DFT results

compound & system & method & remark & segregation energy from its most stable site in bulk Ru (negative if bound) (most stable site) [eV] \\
\hline
Mo-doped (10-13)[1-210] symmetric tilt grain boundary in hcp Ru & with 1.5 solute atoms per square nanometre & r2SCAN meta-GGA & this method missed its lab check & -0.27 \\